Q: What does r2SCAN give for TiTa4Fe5 (space group P4/mmm) (+2.4% biaxial strain in the (001) plane) (remark: doubtful)?
A: The calculated band gap is 0.00 eV.

Q: What does rev-vdW-DF2 give for TaSn2PtS8 (space group P3m1, #156)?
A: The calculated band gap is 0.00 eV.